## hydroxylated (001) surface of monoclinic ZrO2 with 7.5 bridging OH groups per nm², band of the bend of OH bonded to two Zr (mixed with the antisymmetric Zr-O stretch of OH bonded to two Zr; symmetric Zr-O stretch of OH bonded to two Zr; the 4th highest in wavenumber of 4 such; 5 modes per cell), 1.1 nm² per periodic cell
PBEsol results
remark: not checked against measurements; less sure, as it couples to atoms that were held
absolute IR intensity A per cell (E-field perpendicular to the surface): 0.5 km/mol